Calculated properties

| Crystal | Space group | Case | Method | Result |
|---|---|---|---|---|
| tetragonal B1 Mg3 N3 | P4/mmm | -1% biaxial strain in the (001) plane | DFT (r2SCAN) | strain energy Es 2.226 meV per atom; avg. in-plane stress (+ = tension) -3.163 GPa |
| orthorhombic B1 Ga2 N2 P1 | Imm2 | +2% uniaxial strain along [001] | PET-MAD-S 1.6 (machine-learned potential) | strain energy Es 3.414 meV per atom; uniaxial normal stress (compression negative) 4.830 GPa |
| 2H-SiC | - | -1.5% uniaxial strain along [0001] | Vashishta (force field) | strain energy Es 2.087 meV per atom; uniaxial normal stress (compression negative) -4.305 GPa |
| Ag2HgGeS4 | I-42m | -2% biaxial strain in the (001) plane | DFT (r2SCAN) | strain energy Es 3.207 meV per atom; avg. in-plane stress (+ = tension) -1.131 GPa |